| Formula | Case | Method | Remark | Nuclear quadrupole coupling constant C_Q of ⁶⁷Zn [MHz] |
|---|---|---|---|---|
| amorphous gallium zinc oxide with an atomic Ga:Zn ratio of 1:1 | Zn atom (bonded to 5 O at 2.00 to 2.13 Å), non-defective cell, melt-quench realization 5 | LAK on r2SCAN geometries | such values missed their lab check; a learned potential made the glass | 25.5 |
| amorphous gallium zinc oxide with an atomic Ga:Zn ratio of 1:5 | Zn atom (bonded to 3 O; to 4 O without the defect; 2.44 Å from the defect) at an O vacancy (charge 0; the missing O was bonded to 1 Ga and 3 Zn; nearest metals Zn at 1.6 Å, Ga at 1.6 Å, Zn at 2.4 Å, Zn at 2.4 Å and Ga at 3.2 Å) | HSE06 on r2SCAN geometries | such values missed their lab check; a learned potential made the glass | 46.7 |
| amorphous indium zinc oxide with an atomic In:Zn ratio of 2:1 | Zn atom (bonded to 4 O at 1.91 to 2.14 Å), non-defective cell, melt-quench realization 8 | LAK on r2SCAN geometries | such values missed their lab check; a learned potential made the glass | 23.3 |
| amorphous In-Ga-Zn oxide (In:Ga:Zn = 1:3:6) | Zn atom (bonded to 4 O at 1.98 to 2.01 Å), defect-free, quenched sample 6 | r2SCAN with semicore states | such values missed their lab check; a learned potential made the glass | 35.6 |